Task: estimate the r2SCAN+rVV10 result for the reaction CH(CH3)2* → H* + C3H6(g) (β-hydride elimination; the group's β H atom goes to a surface Ge atom that is two bonds from its site) at the two atoms of one dimer (Ge-CH(CH3)2 and Ge-H) on Ge(001)-(2×1) with no spectator adsorbates around the reaction site (surface supercell of 2.56 nm²).
Answer: d(H–Ge) at the TS (bond formed) 1.62 Å, d(C–H) at the TS (bond cleaved) 1.90 Å, TS bond length of the shorter of the two Ge–C bonds that are cleaved 2.32 Å, TS bond length of the longer of the two Ge–C bonds that are cleaved 3.13 Å and lower-bound estimate of the transition structure's imaginary frequency 542 cm-1